{"formula": "otherwise H-covered 4H-SiC(000-1)", "case": "reaction SiCl3CH3(g) → SiCl2CH3* + Cl* (dissociative adsorption) at two neighbouring top atoms (bare C and bare C), 0.98 nm² cell", "xc": "r²SCAN+rVV10", "d(Si-C) of the new bond, product [Å]": 1.89, "d(Cl-C) of the new bond, product [Å]": 1.83}